Calculations on the (110) face of NaBeB4 in No. 63 with r2SCAN+rVV10 yield a work function of 2.77 eV.